First-principles data

r²SCAN+rVV10 predicts that rhombohedral B (112̄0) with a cubic CaO (100) overlayer has a work of separation of 1.52 J m⁻², a shortest interfacial contact distance of 1.36 angstrom and an interface dipole (ID) of -2.54 eV.
r²SCAN+rVV10 predicts that trigonal Ge₂Sb₂Te₅ (0001) with a L12 Ni₃Si (111) overlayer (remark: this method failed a lab check: work of separation) has a work of separation of 1.32 J m⁻².
r²SCAN+rVV10 predicts that Fm-3m TiN(100) on C2/m TiO(20-1) has a work of separation of 3.34 J m⁻², a shortest interfacial contact distance of 2.10 angstrom and a work function of TiN minus that of TiO of -0.00693 eV.
r²SCAN+rVV10 predicts that tetragonal AgIn₅Se₈ (001) with a tetragonal LaOCl (001) overlayer has a work of separation of 0.419 J m⁻², a shortest interfacial contact distance of 2.85 angstrom and an interface dipole (ID) of 0.401 eV.
r²SCAN+rVV10 gives hexagonal GaN (101̄0) with an orthorhombic Mo₂C (010) overlayer (remark: this method failed a lab check: work of separation) a work of separation of 3.08 J m⁻².
r²SCAN+rVV10 predicts that Fm-3m Ca(100) on Fd-3m YNi2(100), fit 2 has a work of separation of 1.85 J m⁻², a shortest interfacial contact distance of 2.57 angstrom and a work function of Ca minus that of YNi₂ of -1.14 eV.
r²SCAN+rVV10 gives fcc Cu (110) with a tetragonal VNi₃ (001) overlayer, fit 4 a work of separation of 3.79 J m⁻², a shortest interfacial contact distance of 2.25 angstrom and a work function of VNi₃ minus that of Cu of 0.307 eV.
r²SCAN+rVV10 gives Fm-3m LiCl(100) on P4/nmm Ba2OTe(001), fit 2 a work of separation of 0.282 J m⁻², a shortest interfacial contact distance of 2.89 angstrom and an interface dipole (ID) of 0.0459 eV.
r²SCAN+rVV10 predicts that hexagonal Hf (0001) with a cubic Ir (111) overlayer has a work of separation of 6.26 J m⁻², a shortest interfacial contact distance of 2.53 angstrom and a work function of Ir minus that of Hf of 0.969 eV.
r²SCAN+rVV10 gives cubic ZnGa₂O₄ (111) with an orthorhombic Zn₂SnO₄ (011) [spinel (111)] overlayer, fit 2 a work of separation of 2.13 J m⁻², a shortest interfacial contact distance of 1.83 angstrom and an interface dipole (ID) of 1.43 eV.
r²SCAN+rVV10 predicts that orthorhombic Ir₂Si (100) with a face-centered cubic Pt (100) overlayer has a work of separation of 4.76 J m⁻², a shortest interfacial contact distance of 2.44 angstrom and a work function of Pt minus that of Ir₂Si of 1.24 eV.
r²SCAN+rVV10 predicts that cubic NaCl (100) with a tetragonal TiAl₃ (001) overlayer, fit 2 (remark: this method failed a lab check: work of separation) has a work of separation of 0.328 J m⁻².
r²SCAN+rVV10 gives Pm-3m YZn(110) on Im-3m Nb(110) a work of separation of 2.99 J m⁻², a shortest interfacial contact distance of 2.65 angstrom and a work function of YZn minus that of Nb of -1.02 eV.
r²SCAN+rVV10 gives orthorhombic BeSiN₂ (100) with an α-Li₂O (111) overlayer a work of separation of 1.84 J m⁻², a shortest interfacial contact distance of 1.66 angstrom and an interface dipole (ID) of -3.48 eV.
r²SCAN+rVV10 gives P-3m1 MgCl2(0001) on P-1 Nb2Se9(010) a work of separation of 0.127 J m⁻², a shortest interfacial contact distance of 3.30 angstrom and an interface dipole (ID) of -0.0247 eV.
r²SCAN+rVV10 predicts that cubic SiGe (110) with a cubic AgCl (110) overlayer has a work of separation of 1.51 J m⁻², a shortest interfacial contact distance of 2.16 angstrom and an interface dipole (ID) of 0.200 eV.